formula; system; functional; remark; result
H interstitial at the SiO2/Si0.75Ge0.25(001) interface (Si0.75Ge0.25 strained to Si); 8.3 Å from interface 1 toward the Si0.75Ge0.25 bulk, bonded to 1 Ge and 1 Si when q = +1, to 1 Si when q = -1; TASK; "one site in one model; a metastable level in HSE06; the same calculation in HSE06 missed its lab check"; "+1/0 CTL relative to the Si0.75Ge0.25 VBM 0.47 eV; 0/-1 CTL relative to the Si0.75Ge0.25 VBM 0.17 eV"
V_Si near the fully strained Si0.75Ge0.25/Si(001) heterointerface; interface 1, 2.1 Å into Si0.75Ge0.25, 4×Si coordination; r²SCAN; "one site in one model; one charge is only metastable; a nearby site is lower; a lower state of another sort isn't counted; the same calculation in HSE06 missed its lab check"; "+2/+1 CTL relative to the Si0.75Ge0.25 VBM -0.28 eV; +1/0 CTL relative to the Si0.75Ge0.25 VBM -0.25 eV"
H interstitial near the interface between HfO2/SiO2 and Si0.75Ge0.25(001) strained to Si; 0.4 Å from interface 4 on the Si0.75Ge0.25 side, bottom Si0.75Ge0.25(001) surface in contact with SiO2, bound to 2 Si in the +1 charge state and 1 Si in the -1 state; r²SCAN; "one site in one model; one charge is only metastable; its depth differs with its charge; the same calculation in HSE06 missed its lab check"; "+1/-1 CTL relative to the Si0.75Ge0.25 VBM -0.28 eV; 0/-1 CTL relative to the Si0.75Ge0.25 VBM -1.03 eV"